* diamond cubic Si (space group Fd-3m), Zn on Si's site next to interstitial Co, charge 0, spin 1/2, about Cs symmetry, nucleus: Si with 4 Si at 2.34 to 2.36 Å, 4.8 Å from the atom with the most spin: r2SCAN on HSE06 geometries (remark: the ground state is unsure; may be spin-contaminated) net spin on the atom (in its Voronoi cell) -0.032 electrons
* baddeleyite-type hafnium(IV) oxide, substitutional Lu impurity at the Hf site next to a substitutional Ta impurity at the Hf site, charge -1, spin 1/2, about C1 symmetry, nucleus: Hf with 7 O at 2.04 to 2.24 Å, 3.41 Å from the atom with the most spin: DD-PBE0 on HSE06 geometries net spin on the atom (in its Voronoi cell) 0.009 electrons
* 4H-SiC (space group P63mc), Be on Si's site next to Ge on Si's site, 4H polytype, charge -1, spin 1/2, on the hexagonal site of Si and the hexagonal site of Si, about C1 symmetry, nucleus: Si with 4 C at 1.86 to 1.90 Å, 1.86 Å from the atom with the most spin: PBEsol on HSE06 geometries net spin on the atom (in its Voronoi cell) 0.011 electrons
* diamond-cubic germanium (space group Fd-3m), interstitial Co, at the measured lattice, charge +1, spin 1, about Td symmetry, nucleus: Co with 10 Ge at 2.52 to 2.85 Å, part of the defect and with the most spin: DD-PBE0 on HSE06 geometries net spin on the atom (in its Voronoi cell) 1.700 electrons